First-principles data

When a Hf atom occupying a Ti lattice site in TiMo2 [I4/mmm] (1 in every 9 substituted) is calculated with DFT-PBEsol, the mean density of states in a window of roughly ±0.4 eV centred on E_F is 0.853 states/eV per atom.